First-principles data

[HSE03] HfTiB4 [I-4m2], (100) surface, 8.0 Å film: calculated band gap = 0.00 eV
[vdW-DF-C09] pyrite PdN2 [Pa-3], (001) surface, 7.3 Å film: calculated band gap = 0.00 eV